{"formula": "tetragonal Tl₂PdBr₂Cl₄", "sg": "I4/mmm, #139", "case": "Al_Tl, substitution level 1/8", "xc": "HSE06 hybrid DFT", "computed gap between filled and empty levels [eV]": 0.965}